Computed values

| Compound | Case | Theory | Remark | ΔEB(O 1s, initial state) with respect to the pristine-film O average [eV] | Defect-induced initial-state shift in the O 1s binding energy of the same atom [eV] |
|---|---|---|---|---|---|
| a-InGaZnO4 (low density, 5.53 g/cc) | O atom (bonded to 2 In and 2 Ga; 3.64 Å from the defect) at an O vacancy holding one H (charge +1; as H on metal; the missing O was bonded to 1 In and 2 Zn; nearest metals Zn at 1.5 Å, Zn at 1.6 Å, In at 2.5 Å, Ga at 2.9 Å and Zn at 3.4 Å) | r²SCAN | not checked against measurements; a learned potential made the glass; without the cell's charged background, about 0.2 eV higher per unit of positive charge; with the core hole its sign may differ | 0.47 | -0.06 |